r2SCAN+rVV10 run on Cd1 Pb4 Te5 (I4/mmm) finished: energy of formation = -0.46 eV/atom
DFT (r2SCAN) run on RhGaAl (I4mm) finished: energy of formation = -0.69 eV/atom
DFT (r2SCAN) run on F8 K3 Pa1 (I4/mmm) finished: energy of formation = -3.67 eV/atom
r2SCAN+rVV10 run on Cs1 Na1 Pt1 Sb2 (Cmcm) finished: energy of formation = -0.55 eV/atom
r2SCAN+rVV10 run on K8 O6 Pa1 (R-3) finished: energy of formation = -1.94 eV/atom
r2SCAN+rVV10 run on La3 N1 P1 Sb1 (P21/m) finished: energy of formation = -1.57 eV/atom
DFT (r2SCAN) run on Ag2 Mg2 O6 Se1 (C2/m) finished: energy of formation = -1.40 eV/atom
DFT (r2SCAN) run on Au3 In1 Mg1 (P21/m) finished: energy of formation = -0.34 eV/atom
DFT (r2SCAN) run on Ag1 In2 Mg5 Rh2 (P4/mbm) finished: energy of formation = -0.30 eV/atom
r2SCAN+rVV10 run on Br6 Na1 Te1 Tl1 (P-31c) finished: energy of formation = -0.81 eV/atom
r2SCAN+rVV10 run on Au1 In1 La2 Te5 (Cmc21) finished: energy of formation = -1.13 eV/atom
DFT (r2SCAN) run on MgCu4Ag (F-43m) finished: energy of formation = -0.06 eV/atom
r2SCAN+rVV10 run on Ba4 Br2 I1 P1 (P2/m) finished: energy of formation = -1.79 eV/atom
DFT (r2SCAN) run on Cu4 Fe1 Pd5 (P4/mmm) finished: energy of formation = -0.14 eV/atom
r2SCAN+rVV10 run on Au1 Pd1 Te3 (P21/m) finished: energy of formation = -0.13 eV/atom
r2SCAN+rVV10 run on La1 S1 Se2 (Cmcm) finished: energy of formation = -1.56 eV/atom
DFT (r2SCAN) run on Hf4 Mn3 Ru1 (P4/mmm) finished: energy of formation = -0.22 eV/atom
r2SCAN+rVV10 run on C10H4N2S2 (P-1) finished: energy of formation = 0.21 eV/atom
DFT (r2SCAN) run on C12 In7 La21 Mn8 (Fm-3m) finished: energy of formation = -0.39 eV/atom
DFT (r2SCAN) run on CuAgZn2 (P4/mmm) finished: energy of formation = -0.03 eV/atom
DFT (r2SCAN) run on KRhO3 (R-3) finished: energy of formation = -1.10 eV/atom
DFT (r2SCAN) run on Ga3 Pt2 Rh1 Sc3 (P-62m) finished: energy of formation = -1.09 eV/atom
DFT (r2SCAN) run on Mg2 Pt3 Zr2 (R3m) finished: energy of formation = -0.96 eV/atom
r2SCAN+rVV10 run on La6 P3 Se2 Te1 (C2/m) finished: energy of formation = -2.04 eV/atom